GGA-PBEsol predicts that the (6 5 -1)-oriented surface of ruthenium aluminide (RuAl) (Pm-3m) (unreconstructed (110) vicinal) (remark: not checked against measurements) has a surface energy of 2.69 J/m².